DFT results

Formula; Space group; Case; Functional; Remark; Result
clean α-Al₂O₃(0001) surface; -; Si atom (bonded to 2 H and 2 N, and to O of the surface) of intact adsorbed SiH2(NEt2)2, 0.73 nm⁻² coverage; r2SCAN on r2SCAN+rVV10 geometries; partly dissociated, with a bond stretched by over 18%; "ground-state partial charge on Si from Bader analysis 2.85 e; net Bader charge of the core-ionized silicon atom, core-hole charge included 2.27 e; ΔN_Bader of the adsorbate (core-hole state minus ground state, overestimates charge transfer) 0.27"
amorphous 10:1:1 indium-gallium-zinc oxide; -; "O atom (of a hydroxyl; neighbours Zn at 2.16 Å (which has 4 O), In at 2.31 Å (6 O), In at 2.34 Å (6 O); H at 0.980 Å; 0.98 Å from the defect) at interstitial H (charge -1; as a hydroxyl; nearest metals Zn at 2.5 Å, In at 2.6 Å, In at 2.6 Å, In at 3.0 Å and In at 3.3 Å)"; r2SCAN ΔSCF; "a learned potential made the glass; it may ionize in a larger cell; metals trap two of the electrons, and in HSE06 such forms are almost never as stable as charge +1; without the cell's charged background, about 0.2 eV higher per unit of positive charge"; oxygen 1s core-level binding energy minus its mean value in the film without defects 1.36 eV
Si(001)-(2×1):H surface (termination intact outside the sites involved); -; band of the Ge-H stretch of GeH bonded to Ge and two Si (one mode per cell) at the reacting site after the step SiH4(g) → SiH3* + H* (at the two atoms of one dimer (bare Ge and bare Ge)), 2.4 nm² supercell; PBEsol; the product may have lower forms; average bond length for the stretching mode 1.547 Å
zinc-blende indium monophosphide; -; Na_In, most stable configuration of each charge state; DD-r2SCAN; -; "lowest principal value of the elastic dipole tensor for q = -1, E_F = E_VBM (positive = expansive) 1.1 eV; intermediate principal component of the defect elastic dipole in charge state -1, Fermi energy at the valence-band maximum, positive for a defect that expands the host 4.4 eV; largest principal value of the elastic dipole tensor in charge state -1 with the Fermi level at the VBM (positive for lattice expansion) 4.4 eV"
Se-substituted ZnO (P63mc, O-site dopant fraction 6.25%, dopant concentration 2.6×10²¹ cm⁻³); -; periodic dopants in the neutral charge state, lattice vectors of the r2SCAN-relaxed undoped host, spin-orbit effects omitted; HSE06 on r2SCAN geometries; "not checked against measurements; the valence band edge is ill-defined"; "computed mean energy of the lowest Se p level in the gap (above the valence band edge) 0.070 eV; computed bottom of the lowest Se p level in the gap (above the valence band edge) -0.22 eV; computed top of the lowest Se p level in the gap (above the valence band edge) 0.30 eV; filling of the lowest Se p level in the gap 100 %; share on Se of the lowest Se p level in the gap 33 %"
O-substituted GaN (P63mc, N-site dopant fraction 6.25%, dopant concentration 2.7×10²¹ cm⁻³); -; neutral impurities periodically arranged on sites of 3m symmetry, cell dimensions from r2SCAN for the undoped crystal; r2SCAN; not checked against measurements; "mean O nearest-neighbour bond length 2.005 Å; minimum nearest-neighbor bond length d_min of O 2.004 Å; maximum nearest-neighbour distance of O 2.009 Å; shift of O away from its nominal lattice site 0.03 Å; average first-shell distance around the replaced atom in the undoped lattice 1.948 Å"
zinc-blende GaP; F-43m; As on Ga's site, neutral; PBEsol; "from a small supercell, whose images affect the defect strongly; the force constants are rough"; As–P bond-stretching stiffness for each of the 4 P atoms closest to As 4.2 eV/Å²
cubic diamond (carbon); -; Sn_C, electrically neutral; HSE06; from a small supercell, whose images affect the defect strongly; "Sn-C bond length (4 nearest C atoms) 1.86 Å; Sn–C bond-stretching stiffness for each of the 4 C atoms closest to Sn 34.8 eV/Å²"
a-SiO₂ (4.1 OH/nm²); -; "MoCl5 adsorbed on a full inhibitor layer of pinacolborane (bound by HBpin + H* → BC6H12O2* + H2; 2.8 per nm²), less one molecule per cell,, cell footprint 1.45 nm², gas pressure set to 10 Pa"; transition-state theory on HSE06-D3(BJ)//r2SCAN+rVV10; "not checked against measurements; one patch of a glass that a learned potential made; the slab has a lower form; with estimated vibrations"; log10 of the equilibrium fractional coverage by the intact molecule at 400 °C, ignoring reactions -6.9
fluorinated monoclinic HfO2(-111), with 18.3 F per nm²; -; ligand transfer F* + SOCl2 → Cl* + SOFCl, which hands Cl to a top Hf atom (originally bonded to 5 F and 3 O), 1.31 nm² cell; r2SCAN+rVV10; "other bonds change too; the starting site has a lower form; the surface is metastable, as it has a lower form"; Cl-Hf distance of the newly formed bond in the product 2.35 Å
0.25 ML O(hcp)/Ru(0001)-(2×2); -; reacted Si2Cl6 (split into Cl4Si2 (on O and Ru) and 2 × Cl (on Ru)), 0.99 nm⁻² coverage; r2SCAN on r2SCAN+rVV10 geometries; other products may be lower; WF after adsorption 5.27 eV
S-adsorbed Al(110) (θ = 1.1 S/nm², initially adsorbate-free surface); -; reaction H2S(g) → S(surface) + H2(g), surface unit cell of 0.90 nm²; r2SCAN+rVV10; this method missed its lab check; average reaction energy from zero to this coverage -1.82 eV
the gas-phase dissociative electron attachment e⁻ + GeO(OH)2 → Ge(OH)2⁻ + O; -; -; PBE0-D3(BJ)//ωB97X-D3(BJ); not checked against measurements; thermochemical threshold E_th(0 K) 3.25 eV
nickel monoaluminide; Pm3̄m; step running along the [11̄0] direction on the (110) facet, unreconstructed single-layer step, vicinal (3 3 1̄) surface, terrace width 8.6 Å, second most stable edge termination in PBEsol at mid-range chemical potentials, lowest-coordinated atom Ni (CN 7), deficit of 0.5 Al atoms per period relative to bulk and terraces; RPBE on rescaled PBEsol geometries; "rough, as it depends on the slab's thickness; such dipoles came out smaller than the few measured ones"; electric dipole moment of one repeat length of step (positive for work function change ΔΦ < 0) 0.121 D
beta-Si₃N₄ (0001) with 6.0 OH and 6.0 NH groups per nm²; -; "reaction O-H* + Hf(NMe2)4 → O-Hf(NMe2)3* + HNMe2 (Hf(NMe2)4 = tetrakis(dimethylamido)hafnium) at a full inhibitor layer of (dimethylamino)trimethylsilane (bound by SiMe3(NMe2) + H* → SiC3H9* + C2H7N; 2.0 per nm²), 1.50 nm² surface unit cell"; rev-vdW-DF2//r2SCAN+rVV10; "not checked against measurements; the slab has a lower form"; "reaction energy with the products still adsorbed, referenced to the separated reactants 0.49 eV; reaction energy from the separated reactants to the separated products 0.24 eV"
Zn and Zr co-doped wurtzite AlN (4.17% and 4.17% of cation sites, respectively); -; σ = 0, single SQS configuration, Al₄₄Zn₂Zr₂N₄₈; r2SCAN+rVV10; -; "effective coordination number of aluminum 4.0; mean bond distance of Al to its bonded neighbours 1.892 Å; effective coordination number of zinc 4.0; mean bond distance of Zn to its bonded neighbours 2.029 Å; effective coordination number of zirconium 4.0; mean bond distance of Zr to its bonded neighbours 2.049 Å"
gaseous Mo(CO)5(N2); -; name: pentacarbonyl(dinitrogen)molybdenum; B2GP-PLYP-D3(BJ)//ωB97X-D3(BJ); -; VIE 8.50 eV
Al₃Y; P6₃/mmc; migration of a lattice Al atom into a neighboring V_Al site, hop length 2.74 Å, hop vector (-0.43, -0.43, 0) in units of the lattice vectors a, b, c; r2SCAN + a wind-force scattering model; "this method missed its lab check; its sign is often wrong in transition metals"; wind effective valence times resistivity, K, with the current parallel to the atomic jump (negative sign for a wind force along the electron flow) -86 μΩ·cm
amorphous In-Ga-Zn oxide (In:Ga:Zn = 1:1:2); -; O atom (bonded to 2 In and 2 Zn at 1.92 to 2.18 Å), defect-free, quenched sample 5; LAK on r2SCAN geometries; "such values missed their lab check; a learned potential made the glass"; ¹⁷O QCC (C_Q) -2.29 MHz
free-standing (001) slab of tetragonal (P42/nmc) ZrO₂ with 6 cation layers; -; indexed with a = 3.6 Å, b = 3.6 Å, c = 5.2 Å, coverage of 3 H₂O per 26 Å² on each surface; PBEsol on r2SCAN+rVV10 geometries; "not checked against measurements; the film left that phase as it relaxed, and what it became depends on the search; some molecules are loosely bound and turn easily; sensitive to the arrangement of H"; absolute vacuum-level difference between the two surfaces 0.21 eV
amorphous 2:1:1 indium-gallium-zinc oxide; -; "O atom (bonded to 2 In and 1 Ga; 1.78 Å from the defect) at interstitial H (charge -1; as a hydroxyl; nearest metals Zn at 2.5 Å, Ga at 2.8 Å, In at 2.8 Å, In at 3.0 Å and In at 3.0 Å)"; r2SCAN; "not checked against measurements; a learned potential made the glass; it may ionize in a larger cell; metals trap two of the electrons, and in HSE06 such forms are almost never as stable as charge +1; without the cell's charged background, about 0.2 eV higher per unit of positive charge; with the core hole its sign may differ"; "initial-state chemical shift of the O 1s binding energy from its mean in the defect-free film 0.01 eV; initial-state chemical shift of the O 1s XPS binding energy from the same atom's defect-free value 0.23 eV"
the reaction W((CH3)3CN)(N(CH3)2)* → W(N(CH3)2)* + (CH3)3CN* on Si-terminated tetragonal WSi2(112); -; -; harmonic transition-state theory on optB88-vdW//rev-vdW-DF2; the same calculation in rev-vdW-DF2 missed its lab check on barriers; "lg(k_fwd/s⁻¹) at 200 °C -4.8; lg(k_fwd/s⁻¹) at 300 °C -1.8; lg(k_fwd/s⁻¹) at 400 °C 0.3; log10 k_b (s⁻¹ per site, unit coverages) at 300 °C -0.2"
second transition state in the aqueous cleavage of the Si-N bond of Si(NHSiH3)2F-NHSiH3 (a cluster model of silicon nitride) by HF with acetic acid; -; "3 further explicit waters, etchant at 1 mol/L, its parts already together, associative path; at this point: H transfer"; ωB97M-V/SMD//B3LYP-D4; -; "Wiberg bond index of the Si–N bond to the leaving group 0.76; IAO partial charge of the central Si 1.82 e; q_IAO(leaving N) -1.18 e"
vacancy-compensated Mg-doped zinc-blende Al₀.₇₅Sc₀.₂₅N (12.5% of cation sites substituted, 4.17% of N sites vacant); -; σ = 0, single SQS configuration, Al₃₀Sc₁₂Mg₆N₄₆; PBEsol; not checked against measurements; ΔE relative to wurtzite 106.3 meV per formula unit